Within GGA-PBEsol, the barium strontium aluminum oxide BaSrAl4O8 in P-31m is found to have a lowest Γ-point phonon frequency excluding acoustic modes (imaginary reported as negative) of 80.30 cm^-1. Tl2MnSiTe4 in I-42m was studied in r²SCAN, where its calculated bandgap energy equals 0.9 eV.